clean W(110) surface, surface W atom (bonded to 10 W, and to C and Al of the adsorbate; 0.1 Å above the adsorbate-free surface's top heavy atom) beside the adsorbed product of the step AlHMe2 → AlMe2* + H*, coverage = 0.88/nm2 by r²SCAN on r²SCAN+rVV10 geometries (remark: the product may have lower forms) -> Bader charge of W (ground state) 0.08 e, Bader charge of W (with the core hole, counting its charge) -0.55 e